DFT results

DFT-r2SCAN run on HfNbPt4 (C2/m) finished: ρλ product along the least favorable axis = 23.9 ×10⁻¹⁶ Ω m²
DFT-r2SCAN run on La3Pd3Si (C2/m, No. 12) finished: E_f = -0.85 eV per atom
DFT-r2SCAN run on SrMg2IrZn (P4/mmm) finished: N(E_F) with SOC = 0.44 per eV per atom
DFT-r2SCAN run on Ga3LaNi (I-4m2, No. 119) finished: volume-normalised absorption cross-section of a small spherical particle in water over 400–700 nm = 14 μm²/μm³, volume-normalised absorption cross-section of a small spherical particle in water over 700–1350 nm = 7.2 μm²/μm³
DFT-r2SCAN run on ClCrLi3O4 (P4/nmm, No. 129) finished: electron DOS mass m_de = 6.8 m_e, effective density of states for electrons at T = 300 K = 4.4e+20 cm⁻³, splitting between the lowest and second-lowest conduction bands = 0.07 eV, hole mass = 4.7 m_e, density of states effective mass of holes = 8.1 m_e, effective density of states in the valence band at 300 K = 5.8e+20 cm⁻³
DFT-r2SCAN run on AlAs2NaO7 (P2_1/c, No. 14) finished: principal component of the electric field gradient at the sodium site = -1.45 ×10²¹ V/m², sodium electric field gradient (EFG) asymmetry parameter = 0.97, Na NQCC (absolute value) = 3.63 MHz, highest zero-field quadrupole resonance frequency of the Na nuclei = 2.08 MHz, principal component of the electric field gradient at the aluminum site = 0.64 ×10²¹ V/m², aluminum electric field gradient (EFG) asymmetry parameter = 0.71
r²SCAN shifted to the HSE06 gap run on AsHNa2Sr (P4/mmm, No. 123) finished: long-wavelength limit of the optical refractive index n_∞ = 2.55, clamped-ion dielectric permittivity ε(∞) = 6.51, RI at 589 nm = 3.25, birefringence in the long-wavelength limit = 0.087, birefringence at 589 nm = 0.475, direct absorption onset at α = 1 μm⁻¹ = 2.11 eV
DFT-r2SCAN run on Fe3GeSc2 (P6_3/mmc, No. 194) finished: magnetization M = 0.00 Bohr magnetons per atom
DFT-r2SCAN run on CaGe2Pd5Sr (P4/mmm, No. 123) finished: Pd–Ge nearest-neighbor distance = 2.44 angstrom, nearest-neighbour Pd–Pd distance = 3.03 angstrom, Sr–Pd nearest-neighbor distance = 3.03 angstrom, Ca–Pd nearest-neighbor distance = 3.24 angstrom
DFT-r2SCAN run on BaGa3Pd (Cmcm, No. 63) finished: Fermi-level DOS projected onto Ba 5d orbitals (per eV per Ba atom) = 0.36, Fermi-level DOS projected onto Pd 4d orbitals (per eV per Pd atom) = 0.20, Fermi-level DOS projected onto Ga 4s orbitals (per eV per Ga atom) = 0.042, Fermi-level DOS projected onto Ga 4p orbitals (per eV per Ga atom) = 0.31
DFT-HSE06 run on Ag2BaCl8 (I422, No. 97) finished: calculated E_g (direct) = 1.70 eV, calculated band-gap energy (incl. SOC) = 1.60 eV
r²SCAN+rVV10 run on Ag3BiTe3 (R-3, No. 148) finished: average atomic basin volume of silver from Bader analysis = 21.7 Å3, average atomic basin volume of bismuth from Bader analysis = 25.9 Å3, average atomic basin volume of tellurium from Bader analysis = 34.7 Å3
DFT-r2SCAN run on FeMoP (P-62m, No. 189) finished: ⟨q_Bader⟩(Mo) = 0.78 e, ⟨q_Bader⟩(Fe) = 0.21 e, ⟨q_Bader⟩(P) = -0.99 e
DFT-r2SCAN run on C3Nb4P3V2 (C2/c, No. 15) finished: normalized first moment of the occupied P 3p projected density of states about E_F = -4.30 eV
DFT-r2SCAN run on Ga8PdZr2 (P4/mmm, No. 123) finished: ρλ product along the least favorable axis = 31.3 ×10⁻¹⁶ Ω m²
DFT-r2SCAN run on AlGaNiRu (Pmmm, No. 47) finished: Fermi-level DOS projected onto Ni 3d orbitals (per eV per Ni atom) = 0.27, Fermi-level DOS projected onto Ru 4d orbitals (per eV per Ru atom) = 0.34, Fermi-level DOS projected onto Ga 4s orbitals (per eV per Ga atom) = 0.006, Fermi-level DOS projected onto Ga 4p orbitals (per eV per Ga atom) = 0.13, Fermi-level DOS projected onto Al 3p orbitals (per eV per Al atom) = 0.12
DFT-r2SCAN run on Ac2SF4 (R-3m) finished: mean atomic volume = 17.8 Å3/atom
DFT-r2SCAN run on In3Ti12Zn (P4/mmm, No. 123) finished: ρλ product along the least favorable axis = 26.4 ×10⁻¹⁶ Ω m², transport spin polarization P_t = 17 %
DFT-r2SCAN run on Sr3MgH8 (P63mc) finished: mean atomic volume = 12.8 Å3/atom
DFT-r2SCAN run on TiTa(PO4)3 (R3c) finished: average atomic basin volume of titanium from Bader analysis = 6.7 Å3, average atomic basin volume of tantalum from Bader analysis = 8.9 Å3, average atomic basin volume of phosphorus from Bader analysis = 2.8 Å3, average atomic basin volume of oxygen from Bader analysis = 16.3 Å3
DFT-r2SCAN run on calcium dioxide (Cmcm, No. 63) finished: electron effective mass m* = 0.92 m_e
DFT-r2SCAN run on PdTi3Zn2 (P4mm, No. 99) finished: magnetization M = 0.04 Bohr magnetons per atom
DFT-r2SCAN run on Zr5AgGe3 (P63/mcm) finished: zirconium 4d occupation number per atom = 3.1, normalized first moment of the occupied Zr 4d projected density of states about E_F = -1.88 eV, silver 4d occupation number per atom = 9.7, normalized first moment of the occupied Ag 4d projected density of states about E_F = -5.63 eV, germanium 4s occupation number per atom = 1.4, normalized first moment of the occupied Ge 4s projected density of states about E_F = -8.90 eV
DFT-r2SCAN run on ScSe (P63/mmc) (remark: metallic, and in good metals electrons carry most of the heat) finished: electronic thermal conductivity κ_e at 300 K estimated using the Wiedemann-Franz law = 21 W/mK, B/G = 1.65, longitudinal wave velocity = 5.62 km/s, shear sound velocity = 3.25 km/s, average sound speed v_avg = 3.61 km/s, Debye temperature T_D = 391 K, minimum lattice thermal conductivity κ_min = 0.90 W/mK
DFT-r2SCAN run on Rh6ScW (P4/mmm, No. 123) finished: calculated band-gap energy (incl. SOC) = 0.00 eV
DFT-r2SCAN run on AgGa2Mg3 (P4/mmm, No. 123) finished: bulk modulus B = 59 GPa
DFT-HSE06 run on Rb2KH3 (Immm) finished: calculated energy gap = 4.05 eV
r²SCAN+rVV10 run on C5H7Cl2N5O (Pnma) finished: electron DOS mass m_de = 7.1 m_e, effective density of states for electrons at T = 300 K = 4.7e+20 cm⁻³, splitting between the lowest and second-lowest conduction bands = 0.00 eV, hole mass = 4.2 m_e, density of states effective mass of holes = 9.2 m_e, effective density of states in the valence band at 300 K = 7e+20 cm⁻³
DFT-r2SCAN run on AsGa2Rh5 (Pbam, No. 55) finished: average atomic basin volume of rhodium from Bader analysis = 15.4 Å3, average atomic basin volume of gallium from Bader analysis = 10.9 Å3, average atomic basin volume of arsenic from Bader analysis = 12.8 Å3
r²SCAN+U run on Ge3Ni2O8 (C2/m, No. 12) finished: dE_g/dP = 29.3 meV/GPa, calculated band-gap deformation potential dE_g/d ln V = -4.63 eV, calculated hydrostatic deformation potential of the lowest direct gap (dE/d ln V) = -4.63 eV, logarithmic derivative of the magnetic moment with respect to volume = 0.00, B = 158 GPa
r²SCAN+U+rVV10 shifted to the HSE06 gap run on Cl5FeSrTl (C2/c, No. 15) finished: long-wavelength limit of the optical refractive index n_∞ = 1.74, clamped-ion dielectric permittivity ε(∞) = 3.04, RI at 589 nm = 1.78, birefringence in the long-wavelength limit = 0.047, birefringence at 589 nm = 0.052, Abbe number V_d = 32
DFT-r2SCAN run on InMgRh4Sc2 (R-3m, No. 166) finished: bulk modulus B = 152 GPa